Simulation summary

[r2SCAN+rVV10] clean Si(111)-(2×2) adatom–rest-atom surface, Cl atom (bonded to Hf; Cl-Hf 2.30 Å) of intact adsorbed HfCl4, at a coverage of 0.65/nm² (remark: the real surface's full reconstruction is left out; partly dissociated, with a bond stretched by over 18%; at best metastable, as a reacted form is lower): Δz above the uppermost heavy atom of the adsorbate-free surface = 2.8 Å